Calculated properties

r²SCAN+rVV10 gives polar orthorhombic (Pca21) ZrO2 with La on 6.25% of the cation sites and compensating vacancies on 1.56% of the O sites ((001) film at 0% biaxial strain, one quasi-random Zr30La2O63 cell, single domain, axis 1 the long one and 3 along the polarization as counted from fluorite) (remark: not checked against measurements) an effective piezoelectric coefficient d33,f of a clamped film along the film normal of -4.87 pm/V.
LDA predicts that wurtzite Al0.67Sc0.33N with B on 16.7% of the cation sites ((0001) film at +3% biaxial strain, one quasi-random Al24Sc16B8N48 cell, single domain) (remark: the same calculation in r2SCAN+rVV10 missed its lab check) has an effective piezoelectric coefficient d33,f of a clamped film along the film normal of 20.17 pm/V.
LDA predicts that Zn and Si co-doped wurtzite AlN (16.7% and 16.7% of cation sites, respectively) ((0001) film, -1% biaxial strain, one Al32Zn8Si8N48 SQS, single-domain) (remark: the same calculation in r2SCAN+rVV10 missed its lab check) has an effective piezoelectric coefficient d33,f of a clamped film along the film normal of 2.83 pm/V.
PBEsol predicts that polar orthorhombic (Pca21) ZrO2 with Ca on 3.12% of the cation sites and compensating vacancies on 1.56% of the O sites ((001) film at -2% biaxial strain, one quasi-random Zr31CaO63 cell, single domain, axis 1 the long one and 3 along the polarization as counted from fluorite) (remark: not checked against measurements; functionals disagree widely) has an effective piezoelectric coefficient d33,f of a clamped film along the film normal of -1.98 pm/V.
LDA predicts that polar orthorhombic (Pca21) ZrO2 ((011) film at 0% biaxial strain, single domain, axis 1 the long one and 3 along the polarization as counted from fluorite) (remark: not checked against measurements) has an effective piezoelectric coefficient d33,f of a clamped film along the film normal of -1.97 pm/V.
PBEsol predicts that polar orthorhombic (Pca21) ZrO2 with Sn on 25% of the cation sites (no applied stress, random alloy modelled by one Zr24Sn8O64 SQS, single-domain, axis convention: 1 the longest axis, 3 parallel to P on the fluorite-referenced branch) (remark: not checked against measurements) has an effective thin-film piezoelectric constant d33,f, clamped in plane, along c of -9.45 pm/V.
PBEsol predicts that La- and Nb-codoped o-ZrO2 (Pca2₁), La at 6.25% and Nb at 6.25% of the cation sublattice (film orientation (001), biaxial strain 0%, alloy model: one Zr28La2Nb2O64 SQS, domain state: single, tensor axes: 1 = long axis, 3 = P direction from the fluorite reference) (remark: not checked against measurements) has an effective piezoelectric coefficient d33,f of a clamped film along the film normal of -5.37 pm/V.
r²SCAN predicts that Mg and Hf co-doped wurtzite GaN (16.7% and 16.7% of cation sites, respectively) ((0001) film, +2% biaxial strain, one Ga32Mg8Hf8N48 SQS, single-domain) (remark: the same calculation in r2SCAN+rVV10 missed its lab check) has an effective piezoelectric coefficient d33,f of a clamped film along the film normal of 10.50 pm/V.
PBEsol gives polar orthorhombic (Pca21) HfO2 with uncompensated vacancies on 3.12% of the O sites ((001) film at -2% biaxial strain, Hf32O62 cell, single domain, axis 1 the long one and 3 along the polarization as counted from fluorite) (remark: not checked against measurements) an effective piezoelectric coefficient d33,f of a clamped film along the film normal of -2.68 pm/V.
PBEsol predicts that Mg and Si co-doped wurtzite AlN (8.33% and 8.33% of cation sites, respectively) ((0001) film, -1% biaxial strain, one Al40Mg4Si4N48 SQS, single-domain) (remark: the same calculation in r2SCAN+rVV10 missed its lab check) has an effective piezoelectric coefficient d33,f of a clamped film along the film normal of 3.81 pm/V.
PBEsol gives polar orthorhombic (Pca21) Hf0.5Zr0.5O2 with Ge on 6.25% of the cation sites ((001) film at +2% biaxial strain, one quasi-random Hf15Zr15Ge2O64 cell, single domain, axis 1 the long one and 3 along the polarization as counted from fluorite) (remark: not checked against measurements) an effective piezoelectric coefficient d33,f of a clamped film along the film normal of -7.34 pm/V.
r²SCAN predicts that wurtzite-type AlN containing O at 6.25% of anion sites and charge-balancing cation vacancies at 2.08% of cation sites ((0001) film at -2% biaxial strain, Al47N45O3 cell, single domain) (remark: the same calculation in r2SCAN+rVV10 missed its lab check) has an effective piezoelectric coefficient d33,f of a clamped film along the film normal of 2.62 pm/V.
LDA gives polar orthorhombic (Pca21) ZrO2 with La on 6.25% of the cation sites and Ta on 6.25% of the cation sites ((001) film at 0% biaxial strain, one quasi-random Zr28La2Ta2O64 cell, single domain, axis 1 the long one and 3 along the polarization as counted from fluorite) (remark: not checked against measurements) an effective piezoelectric coefficient d33,f of a clamped film along the film normal of -5.71 pm/V.
PBEsol predicts that Sc-doped polar orthorhombic ZrO2 (Pca2₁) with Sc on 6.25% of cation sites and charge-compensating vacancies on 1.56% of O sites (film orientation (111), biaxial strain 0%, alloy model: one Zr30Sc2O63 SQS, domain state: single, tensor axes: 1 = long axis, 3 = P direction from the fluorite reference) (remark: not checked against measurements) has an effective piezoelectric coefficient d33,f of a clamped film along the film normal of -1.35 pm/V.
PBEsol gives wurtzite ZnO with Mg on 50% of the cation sites ((0001) film at 0% biaxial strain, one quasi-random Zn24Mg24O48 cell, single domain) (remark: the same calculation in r2SCAN+rVV10 missed its lab check) an effective piezoelectric coefficient d33,f of a clamped film along the film normal of 8.50 pm/V.
PBEsol predicts that wurtzite AlN doped with 8.33% Gd on the cation sites ((0001) film, -2% biaxial strain, one Al44Gd4N48 SQS, single-domain) (remark: the same calculation in r2SCAN+rVV10 missed its lab check) has an effective piezoelectric coefficient d33,f of a clamped film along the film normal of 3.66 pm/V.
r²SCAN+rVV10 gives polar orthorhombic (Pca21) ZrO2 with Ce on 6.25% of the cation sites (film orientation (111), biaxial strain +2%, alloy model: one Zr30Ce2O64 SQS, domain state: single, tensor axes: 1 = long axis, 3 = P direction from the fluorite reference) (remark: not checked against measurements) an effective piezoelectric coefficient d33,f of a clamped film along the film normal of -1.44 pm/V.
r²SCAN gives Y-doped polar orthorhombic HfO2 (Pca2₁) with Y on 12.5% of cation sites and charge-compensating vacancies on 3.12% of O sites (film orientation (111), biaxial strain +2%, alloy model: one Hf28Y4O62 SQS, domain state: single, tensor axes: 1 = long axis, 3 = P direction from the fluorite reference) (remark: not checked against measurements; functionals disagree widely) an effective piezoelectric coefficient d33,f of a clamped film along the film normal of 6.56 pm/V.
r²SCAN predicts that Zn-doped polar orthorhombic Hf0.5Zr0.5O2 (Pca2₁) with Zn on 3.12% of cation sites and charge-compensating vacancies on 1.56% of O sites (film orientation (001), biaxial strain 0%, alloy model: one Zr16Hf15ZnO63 SQS, domain state: single, tensor axes: 1 = long axis, 3 = P direction from the fluorite reference) (remark: not checked against measurements) has an effective piezoelectric coefficient d33,f of a clamped film along the film normal of -3.18 pm/V.
PBEsol predicts that wurtzite AlN doped with 33.3% Y on the cation sites ((0001) film, +3% biaxial strain, one Al32Y16N48 SQS, single-domain) (remark: the same calculation in r2SCAN+rVV10 missed its lab check) has an effective piezoelectric coefficient d33,f of a clamped film along the film normal of 15.28 pm/V.
r²SCAN+rVV10 gives B and La co-doped wurtzite AlN (12.5% and 12.5% of cation sites, respectively) (zero external stress, random alloy modelled by one Al36B6La6N48 SQS, no domain walls) (remark: this method missed its lab check) an effective thin-film piezoelectric constant d33,f, clamped in plane, along c of 5.71 pm/V.
r²SCAN gives wurtzite AlN doped with 16.7% B on the cation sites ((0001) film, +3% biaxial strain, one Al40B8N48 SQS, single-domain) (remark: the same calculation in r2SCAN+rVV10 missed its lab check) an effective piezoelectric coefficient d33,f of a clamped film along the film normal of 6.59 pm/V.
r²SCAN gives Y- and Ta-codoped o-Hf0.5Zr0.5O2 (Pca2₁), Y at 6.25% and Ta at 6.25% of the cation sublattice (film orientation (001), biaxial strain +2%, alloy model: one Hf14Zr14Y2Ta2O64 SQS, domain state: single, tensor axes: 1 = long axis, 3 = P direction from the fluorite reference) (remark: not checked against measurements) an effective piezoelectric coefficient d33,f of a clamped film along the film normal of -7.12 pm/V.
PBEsol gives polar orthorhombic (Pca21) HfO2 with Si on 6.25% of the cation sites (film orientation (001), biaxial strain -1%, alloy model: one Hf30Si2O64 SQS, domain state: single, tensor axes: 1 = long axis, 3 = P direction from the fluorite reference) (remark: not checked against measurements) an effective piezoelectric coefficient d33,f of a clamped film along the film normal of -3.88 pm/V.
r²SCAN+rVV10 predicts that Mg-doped polar orthorhombic HfO2 (Pca2₁) with Mg on 3.12% of cation sites and charge-compensating vacancies on 1.56% of O sites (film orientation (111), biaxial strain +3%, alloy model: one Hf31MgO63 SQS, domain state: single, tensor axes: 1 = long axis, 3 = P direction from the fluorite reference) (remark: not checked against measurements; functionals disagree widely) has an effective piezoelectric coefficient d33,f of a clamped film along the film normal of 3.47 pm/V.
LDA predicts that polar orthorhombic (Pca21) ZrO2 with Ti on 6.25% of the cation sites (film orientation (111), biaxial strain +3%, alloy model: one Zr30Ti2O64 SQS, domain state: single, tensor axes: 1 = long axis, 3 = P direction from the fluorite reference) (remark: not checked against measurements) has an effective piezoelectric coefficient d33,f of a clamped film along the film normal of 6.62 pm/V.
PBEsol gives Er-doped polar orthorhombic HfO2 (Pca2₁) with Er on 6.25% of cation sites and charge-compensating vacancies on 1.56% of O sites (film orientation (001), biaxial strain 0%, alloy model: one Hf30Er2O63 SQS, domain state: single, tensor axes: 1 = long axis, 3 = P direction from the fluorite reference) (remark: not checked against measurements) an effective piezoelectric coefficient d33,f of a clamped film along the film normal of -3.30 pm/V.
LDA predicts that wurtzite Al0.75Sc0.25N doped with 16.7% La on the cation sites ((0001) film, +1% biaxial strain, one Al28Sc12La8N48 SQS, single-domain) (remark: the same calculation in r2SCAN+rVV10 missed its lab check) has an effective piezoelectric coefficient d33,f of a clamped film along the film normal of 13.91 pm/V.
PBEsol gives wurtzite-phase AlN ((0001) film, -1% biaxial strain, single-domain) (remark: not checked against measurements) an effective piezoelectric coefficient d33,f of a clamped film along the film normal of 3.67 pm/V.
LDA predicts that wurtzite GaN doped with 16.7% In on the cation sites ((0001) film, -3% biaxial strain, one Ga40In8N48 SQS, single-domain) (remark: the same calculation in r2SCAN+rVV10 missed its lab check) has an effective piezoelectric coefficient d33,f of a clamped film along the film normal of 1.34 pm/V.
r²SCAN gives wurtzite GaN doped with 8.33% Lu on the cation sites ((0001) film, 0% biaxial strain, one Ga44Lu4N48 SQS, single-domain) (remark: the same calculation in r2SCAN+rVV10 missed its lab check) an effective piezoelectric coefficient d33,f of a clamped film along the film normal of 2.85 pm/V.
r²SCAN+rVV10 predicts that Gd-doped polar orthorhombic HfO2 (Pca2₁) with Gd on 6.25% of cation sites and charge-compensating vacancies on 1.56% of O sites (film orientation (001), biaxial strain 0%, alloy model: one Hf30Gd2O63 SQS, domain state: single, tensor axes: 1 = long axis, 3 = P direction from the fluorite reference) (remark: not checked against measurements) has an effective piezoelectric coefficient d33,f of a clamped film along the film normal of -3.70 pm/V.